DFT results

DFT (r2SCAN) run on Pt5HgZn4 in P4/m, (211) surface finished: WF = 4.99 eV